Calculated properties

| compound | symmetry | case | method | surface energy per unit area [J m⁻²] |
|---|---|---|---|---|
| VCoSi(110) surface | F-43m | slab thickness = 11.5 Å | PBE | 2.68 |